revTPSS gives CdSn4Te5 (I4/mmm) a computed band gap of 0.00 eV.

r²SCAN predicts that PtCa2B (R3m) has a formation energy of -0.49 eV per atom.

r²SCAN predicts that ordered Ga0.75Al0.25Sb0.5As0.5 (Fmm2) has a hole mass (harmonic mean over directions) of 0.110 m_e.

SevenNet-l3i5 (machine-learned potential) gives AlNbZr (P63/mmc) a lowest optical phonon at the zone centre (negative if imaginary) of -39.76 cm⁻¹.